Mo8Al7MgO24 (P1); r2SCAN+U (remark: the magnetic order is undecided); largest atomic magnetic moment: 1.76 μ_B; saturation magnetisation μ_0M_s: 0.02 T; min(E_non-FM) − EFM: -55 meV per magnetic atom
Ga2RuLa6 (P-62m), (0001) face; r2SCAN; γ_surf: 0.8 J m-2
Sn3MgCa4 (I4/mcm), (211) face; r2SCAN; γ_surf: 0.7 J m-2
Ta2ReN (R-3m); r2SCAN; E_f: -0.6 eV per atom
Mg3Ge3V2O12 (C2/m); r2SCAN+U; shear elastic modulus: 93 GPa; elastic modulus: 237 GPa
MgScReN4 (Cmcm); r2SCAN; cell volume per atom: 13 A^3/atom
Pt7Ge (I4mm), (110) face; r2SCAN; γ_surf: 1.4 J m-2
AlNbSc2C2 (P63/mmc); r2SCAN; density ρ: 4.33 g/cm^3; energy relative to the most stable decomposition products: 30 meV/atom; energy of cohesion: 6.22 eV per atom; Fermi-level density of states: 0.37 per eV per atom
TiCaO3 (R3c), (11-20) face; r2SCAN; γ_surf: 1.2 J m-2
VMnO4 (I41md); r2SCAN+U; net spin moment: 0.7 μB per atom
PdNbSi (Pnma); r2SCAN+rVV10; density ρ: 8.42 g/cm^3; energy relative to the most stable decomposition products: -21 meV/atom; energy of cohesion: 6.07 eV per atom; Fermi-level density of states: 0.55 per eV per atom
cubic SnCsCl3 (Pm-3m); r2SCAN; bulk modulus K: 26 GPa
Sr2ZnWO6 (P21/c); HSE06; calculated smallest direct band-gap energy Eg,dir: 4.79 eV
SnNi6W (Pmm2); r2SCAN; net spin moment: 0.0 μB per atom
Cd2Ba6As2S5 (R-3m); r2SCAN; shear elastic modulus: 27 GPa; elastic modulus: 68 GPa
Ni3Co (R-3m), (10-11) face; r2SCAN; workfunction: 4.7 eV